Calculations on n-type carriers in tetragonal ErBi₂O₄Br (space group P4/mmm, No. 123) with DFT-HSE06 yield a S (600 K, doping 1e+18 cm⁻³) of -418 μV/K, a S (600 K, doping 1e+19 cm⁻³) of -226 μV/K and a S (600 K, doping 1e+20 cm⁻³) of -78 μV/K.
Calculations on holes in BaWO4 (space group Cmcm) with r2SCAN+SOC yield a S (600 K, doping 1e+18 cm⁻³) of 850 μV/K, a S (600 K, doping 1e+19 cm⁻³) of 651 μV/K, a S (600 K, doping 1e+20 cm⁻³) of 453 μV/K and a S (600 K, doping 1e+21 cm⁻³) of 259 μV/K.
With HSE06+SOC, we obtain for holes in Bi2Sn5S8 (space group P-3m1) a S (600 K, doping 1e+18 cm⁻³) of 75 μV/K, a S (600 K, doping 1e+19 cm⁻³) of 82 μV/K, a S (600 K, doping 1e+20 cm⁻³) of 106 μV/K and a S (600 K, doping 1e+21 cm⁻³) of 31 μV/K.
Calculations on electrons in orthorhombic PdS2 (space group Pbca) with r2SCAN+SOC (remark: The undoped crystal's own electrons and holes change the coefficient by 10 μV/K or more up to 10¹⁹ per cm³ at 300 K, up to 10²⁰ at 600 K and up to 10²⁰ at 900 K, and the second set's often at heavier doping and lower temperature too. Those values hang on the gap, and on giving electrons and holes the same relaxation time. r2SCAN usually makes a gap too narrow. HSE06 gives these bands a gap of 0.86 eV) yield a S (600 K, doping 1e+18 cm⁻³) of -35 μV/K, a S (600 K, doping 1e+19 cm⁻³) of -54 μV/K, a S (600 K, doping 1e+20 cm⁻³) of -172 μV/K and a S (600 K, doping 1e+21 cm⁻³) of -117 μV/K.
With r2SCAN+SOC, we obtain for holes in monoclinic Na₅GaGe₂ (space group P2₁/m, No. 11) (remark: The undoped crystal's own electrons and holes change the coefficient by 10 μV/K or more up to 10¹⁹ per cm³ at 600 K and up to 10²⁰ at 900 K, and the second set's often at heavier doping and lower temperature too. Those values, of which some even have their sign reversed, hang on the gap, and on giving electrons and holes the same relaxation time. r2SCAN usually makes a gap too narrow. HSE06 gives these bands a gap of 0.38 eV) a S (600 K, doping 1e+18 cm⁻³) of -64 μV/K, a S (600 K, doping 1e+19 cm⁻³) of 463 μV/K, a S (600 K, doping 1e+20 cm⁻³) of 308 μV/K and a S (600 K, doping 1e+21 cm⁻³) of 145 μV/K.
With HSE06+SOC, we obtain for holes in monoclinic NaGeTaO₅ (space group C2/c, No. 15) (remark: The holes are so heavy that they may hop rather than move in bands, which the calculation assumes) a S (600 K, doping 1e+18 cm⁻³) of 819 μV/K, a S (600 K, doping 1e+19 cm⁻³) of 621 μV/K, a S (600 K, doping 1e+20 cm⁻³) of 422 μV/K and a S (600 K, doping 1e+21 cm⁻³) of 225 μV/K.
With r2SCAN+SOC, we obtain for n-type carriers in tetragonal MgBeSi₂As₄ (space group I4̄, No. 82) a S (600 K, doping 1e+18 cm⁻³) of -553 μV/K, a S (600 K, doping 1e+19 cm⁻³) of -360 μV/K, a S (600 K, doping 1e+20 cm⁻³) of -200 μV/K and a S (600 K, doping 1e+21 cm⁻³) of -87 μV/K.
Calculations on holes in orthorhombic InP₅ (space group Pmc2₁, No. 26) with r2SCAN+SOC (remark: The undoped crystal's own electrons and holes change the coefficient by 10 μV/K or more up to 10¹⁸ per cm³ at 600 K and up to 10¹⁹ at 900 K, and the second set's often at heavier doping and lower temperature too. Those values hang on the gap, and on giving electrons and holes the same relaxation time. r2SCAN usually makes a gap too narrow. HSE06 gives these bands a gap of 0.90 eV) yield a S (600 K, doping 1e+18 cm⁻³) of 577 μV/K, a S (600 K, doping 1e+19 cm⁻³) of 433 μV/K, a S (600 K, doping 1e+20 cm⁻³) of 243 μV/K and a S (600 K, doping 1e+21 cm⁻³) of 97 μV/K.
With r2SCAN+SOC, we obtain for holes in monoclinic Sr₂CaWO₆ (remark: The holes are so heavy that they may hop rather than move in bands, which the calculation assumes) a S (600 K, doping 1e+18 cm⁻³) of 867 μV/K, a S (600 K, doping 1e+19 cm⁻³) of 668 μV/K, a S (600 K, doping 1e+20 cm⁻³) of 470 μV/K and a S (600 K, doping 1e+21 cm⁻³) of 272 μV/K.
Calculations on n-type carriers in orthorhombic BaCuScSe₃ (space group Cmcm, No. 63) with r2SCAN+SOC (remark: The undoped crystal's own electrons and holes change the coefficient by 10 μV/K or more up to 10¹⁸ per cm³ at 900 K, and the second set's often at heavier doping and lower temperature too. Those values hang on the gap, and on giving electrons and holes the same relaxation time. r2SCAN usually makes a gap too narrow. HSE06 gives these bands a gap of 1.37 eV) yield a S (600 K, doping 1e+18 cm⁻³) of -558 μV/K, a S (600 K, doping 1e+19 cm⁻³) of -362 μV/K, a S (600 K, doping 1e+20 cm⁻³) of -178 μV/K and a S (600 K, doping 1e+21 cm⁻³) of -60 μV/K.
Calculations on electrons in Hf3ZrO8 (space group I-42m) with HSE06+SOC yield a S (600 K, doping 1e+18 cm⁻³) of -700 μV/K, a S (600 K, doping 1e+19 cm⁻³) of -502 μV/K, a S (600 K, doping 1e+20 cm⁻³) of -312 μV/K and a S (600 K, doping 1e+21 cm⁻³) of -147 μV/K.
With r2SCAN+SOC, we obtain for holes in Sr-åkermanite (strontium magnesium disilicate) (space group P4̄2₁m, No. 113) a S (600 K, doping 1e+18 cm⁻³) of 820 μV/K, a S (600 K, doping 1e+19 cm⁻³) of 621 μV/K, a S (600 K, doping 1e+20 cm⁻³) of 423 μV/K and a S (600 K, doping 1e+21 cm⁻³) of 225 μV/K.
With r2SCAN+SOC, we obtain for electrons in SrZn2N2 (space group P-3m1) a S (600 K, doping 1e+18 cm⁻³) of -332 μV/K, a S (600 K, doping 1e+19 cm⁻³) of -155 μV/K and a S (600 K, doping 1e+20 cm⁻³) of -51 μV/K.
Calculations on holes in MoO3 (space group P4/nmm) with HSE06+SOC yield a S (600 K, doping 1e+18 cm⁻³) of 657 μV/K, a S (600 K, doping 1e+19 cm⁻³) of 511 μV/K, a S (600 K, doping 1e+20 cm⁻³) of 313 μV/K and a S (600 K, doping 1e+21 cm⁻³) of 118 μV/K.
With r2SCAN+SOC, we obtain for electrons in w-BN (space group P63mc) a S (600 K, doping 1e+18 cm⁻³) of -531 μV/K, a S (600 K, doping 1e+19 cm⁻³) of -334 μV/K and a S (600 K, doping 1e+20 cm⁻³) of -152 μV/K.
Calculations on n-type carriers in monoclinic GaH₂P₃O₁₀·2H₂O (space group P2/c, No. 13) with r2SCAN+SOC yield a S (600 K, doping 1e+18 cm⁻³) of -497 μV/K, a S (600 K, doping 1e+19 cm⁻³) of -301 μV/K and a S (600 K, doping 1e+20 cm⁻³) of -128 μV/K.